DFT results

We ran r2SCAN ΔSCF on r2SCAN+rVV10 geometries on an O atom (bonded to H and Si, and to Si of the surface) of intact adsorbed SiMe3(OH) on bare CoSi2(111), ending in a Si-Co-Si trilayer (coverage 0.91 per nm²) (remark: not checked against measurements) and found that its core-level O 1s binding-energy shift (relative to O bonded to H and Si in gaseous SiMe3(OH), after adding the adsorbate-free surface's work function) is 0.42 eV, its initial-state part of the O 1s shift (relative to O bonded to H and Si in gaseous SiMe3(OH), after adding the adsorbate-free surface's work function) is 3.51 eV and its final-state (screening) part of the O 1s shift (relative to O bonded to H and Si in gaseous SiMe3(OH), after adding the adsorbate-free surface's work function) is -3.09 eV.
When the ligand transfer F* + SiHCl(CH3)2 → H* + SiFCl(CH3)2, which hands H to a top Hf atom (originally bonded to 5 F and 1 O) on amorphous HfO₂ with 6.7 F/nm² (1.19 nm^2 surface supercell) is calculated with r2SCAN+rVV10 (remark: not checked against measurements; one patch of a glass that a learned potential made; the surface is metastable, as it has a lower form), the E_ads of the reactant prior to reaction (more negative = stronger binding) is -1.02 eV, the reaction energy from the separated reactants to the separated products is 0.74 eV, the reaction energy from the separated reactants to the adsorbed products, before desorption is 0.29 eV and the product desorption energy is 0.44 eV.
When the bond scission of adsorbed MoO(OH)Cl₂ that gives MoOCl₂* and OH* on Si-terminated MoSi₂(112) with the tetragonal crystal structure is calculated with rev-vdW-DF2, the Mo-O bond length in the transition state (breaking bond) is 2.92 Å, the rigid-slab imaginary frequency at the first-order saddle point, given as a positive number is 107 cm⁻¹, the net charge on the adsorbate at the saddle point (Bader partitioning) is -2.53 e and the ZPE difference between transition state and initial state is -0.01 eV.
We ran r2SCAN+rVV10 on tetrakis(dimethylamido)hafnium adsorbed on a full inhibitor layer of 2,2,6,6-tetramethyl-3,5-heptanedione (enol) (bound by Hthd + NH2* → C11H19O2* + NH3; 1.7 per nm²), less one molecule per cell, on a-Si₃N₄ with 4.3 NH₂/nm² and 4.3 NH/nm² (simulation cell cross-section 1.16 nm²) (remark: not checked against measurements; one patch of a glass that a learned potential made; the reference layer relaxed to a lower form; the slab has a lower form) and found that its adsorption energy for molecular (undissociated) adsorption, negative if favorable is -1.05 eV.
When SiH4 adsorbed on bare GaAs(110) (coverage 0.74 per nm², intact) is calculated with r2SCAN+rVV10, the slab deformation energy is 0.02 eV, the adsorbate preparation energy is 0.02 eV, the ΔE_int of the deformed adsorbate and slab is -0.39 eV, the Ec^nl contribution to E_ads is -0.16 eV, the ΔZPE_ads is 0.03 eV and the maximum harmonic frequency of the adsorbate is 2263 cm⁻¹.
When a Ga atom (bonded to 4 O; 3.32 Å from the defect) at an O vacancy (charge +2; the missing O was bonded to 1 In, 2 Ga and 1 Zn; nearest metals In at 2.4 Å, Ga at 2.5 Å, Zn at 2.5 Å, Ga at 2.7 Å and Ga at 3.3 Å) in low-density amorphous InGaZnO₄ (5.53 g/cm³) is calculated with r2SCAN (remark: not checked against measurements; a learned potential made the glass; without the cell's charged background, about 0.2 eV higher per unit of positive charge; with the core hole its sign may differ), the initial-state Ga 1s binding energy relative to the average for gallium in the defect-free film is -0.33 eV and the initial-state Ga 1s core-level binding energy shift relative to the same atom in the defect-free structure is -0.12 eV.
When an O atom (neighbours Ga at 1.80 Å (which has 4 O), Ga at 1.83 Å (4 O), Ga at 2.34 Å (5 O); 2.99 Å from the defect) at an O vacancy (charge +2; the missing O was bonded to 1 Ga and 2 Zn; nearest metals Zn at 2.4 Å, Zn at 2.6 Å, Ga at 2.8 Å, Ga at 3.4 Å and Ga at 3.4 Å) in amorphous In-Ga-Zn oxide (In:Ga:Zn = 1:3:2) is calculated with r2SCAN with half a core hole (remark: such values missed their lab check; a learned potential made the glass), the ΔE_onset (O K-edge XAS, relative to the same atom without the defect) is -1.20 eV and the centre-of-gravity shift of the O K-edge absorption spectrum with respect to the same atom in the defect-free cell is -0.17 eV.
When MoO2Cl2 adsorbed on clean Ru(0001) surface (simulation cell cross-section 1.01 nm²) is calculated with transition-state theory on optB88-vdW//r2SCAN+rVV10 (remark: not checked against measurements; the adsorbed molecule has a nearly broken bond), the activation energy of non-dissociative desorption at 250 °C (Arrhenius) is 2.89 eV, the base-10 logarithm of the rate constant for desorption of the intact molecule in s⁻¹ at 150 °C is -16.6, the base-10 logarithm of the rate constant for desorption of the intact molecule in s⁻¹ at 250 °C is -10.0, the base-10 logarithm of the rate constant for desorption of the intact molecule in s⁻¹ at 350 °C is -5.5 and the base-10 logarithm of the rate constant for desorption of the intact molecule in s⁻¹ at 450 °C is -2.4.
We ran r2SCAN+rVV10 on the reaction GeCl2(g) → GeCl2* (addition to dangling bonds; the Ge atom bridges the two sites) at neighbouring atoms of two dimers in one row (bare Si and bare Si) on clean (001) surface of silicon with 2×1 periodicity (periodic surface cell, 2.36 nm²) (remark: a state with two lone dangling bonds may have a lower, spin-polarized form) and found that its R_Ge–Si (product, shorter of two bonds formed) is 2.47 Å and its R_Ge–Si (product, longer of two bonds formed) is 2.50 Å.
When the homogeneous gas reaction in which In(CH₃)₃ and AlCl₃ swap ligands to yield In(CH₃)₂Cl and Al(CH₃)Cl₂ is calculated with CCSD(T)//ωB97X-D3(BJ) (remark: not checked against measurements), the reaction enthalpy ΔHr (298 K) is -19.7 kJ mol⁻¹.
We ran transition-state theory on optB88-vdW//r2SCAN+rVV10 on the reaction C2H5O* → C2H4 + O* + H* at a full inhibitor layer of ethanol (bound by EtOH + OH* → C2H5O* + H2O; 4.7 per nm²) on amorphous Ta2O5 with 4.7 OH per nm² (1.27 nm² cell) (remark: r2SCAN+rVV10 missed its lab check on layers' densities and losses; one patch of a glass that a learned potential made; the loss may only thin the layer; the slab has a lower form) and found that its log10 of the net turnover frequency in s⁻¹ at 150 °C, neglecting competing reactions is -9.1, its log10 of the net turnover frequency in s⁻¹ at 250 °C, neglecting competing reactions is -4.9, its log10 of the net turnover frequency in s⁻¹ at 350 °C, neglecting competing reactions is -2.1 and its log10 of the net turnover frequency in s⁻¹ at 450 °C, neglecting competing reactions is 0.0.
We ran LDA on perovskite BaTiO3 with 2 Sn for Ti in 8 formula units (one quasi-random cell, stress-free, space group Cm, pseudocubic axes a ≤ b ≤ c, single domain at 0 K and fixed strain) (remark: the same calculation in r2SCAN+rVV10 missed its lab check; seems to include a switch that may be irreversible; the cell is polar, so this may be a frozen ferroelectric's response) and found that its b-axis large-signal dielectric constant κ for a ±1 MV/cm field swing is 148, its induced dipole moment per unit volume along b at 1 MV/cm (dielectrically stiffer sense) is 4.01 μC/cm2, its stored energy density U under an electric field of 1 MV/cm in the less polarizable sense along b is 1.85 J/cm³, its induced polarization ΔP at E = 1 MV/cm in the more polarizable sense of b is 22.08 μC/cm2 and its energy storage density at 1 MV/cm along b, in the softer direction is 2.44 J/cm³.
We ran harmonic transition-state theory on RPBE//rev-vdW-DF2 on the formation of N(CH₃)₂* and SiH* from SiHN(CH₃)₂* on (021)-oriented C49-TiSi₂ with silicon termination (axis convention a < c < b) and found that its lg(k_fwd/s⁻¹) at 200 °C is 12.3, its lg(k_fwd/s⁻¹) at 300 °C is 12.5, its lg(k_fwd/s⁻¹) at 400 °C is 12.6 and its common logarithm of the rate constant of the back reaction in s⁻¹ per site, at 300 °C and unit coverages is 10.0.
When a Hᵢ-N_{O} pair in alpha-quartz SiO₂ in P3₂21, No. 154 (in the q = 0 charge state) is calculated with r2SCAN (remark: such values missed their lab check), the O 1s EB(defective) − EB(pristine) in the initial-state picture for an atom 2.5 Å from the defect centre is -0.09 eV, the O 1s EB(defective) − EB(pristine) in the initial-state picture for an atom 2.7 Å from the defect centre is -0.11 eV, the O 1s EB(defective) − EB(pristine) in the initial-state picture for an atom 2.8 Å from the defect centre is 0.22 eV, the O 1s EB(defective) − EB(pristine) in the initial-state picture for an atom 2.9 Å from the defect centre is -0.11 eV, the initial-state O 1s BE shift vs. pristine bulk (one atom at 3.0 Å from the defect center, lower-valued of 2 distinct environments there) is -0.16 eV and the O 1s BE(defective) − BE(pristine), initial state only, single atom, higher-valued of 2 kinds of site at 3.0 Å from the defect centre is 0.12 eV.
We ran r2SCAN with semicore states on an O atom (bonded to 1 Ga and 2 Zn at 1.88 to 1.93 Å) in Ga-Zn-O in the amorphous phase (Ga:Zn at. ratio 5:1) (defect-free quenched configuration #1) (remark: such values missed their lab check; a learned potential made the glass) and found that its ¹⁷O quadrupole coupling constant (C_Q) is 5.39 MHz.
When the gas-phase reaction Ta((CH3)3CN)(N(CH3)2)3 → TaH((CH3)3CN)(N(CH3)2)2 + CH3NCH2 is calculated with PBE0-D3(BJ), the ν‡ (magnitude of the imaginary frequency) is 145 cm⁻¹, the C-H bond length in the transition state (breaking bond) is 2.069 Å, the Ta-N bond length in the transition state (breaking bond) is 2.394 Å and the Ta···H distance in the TS geometry (bond making) is 1.871 Å.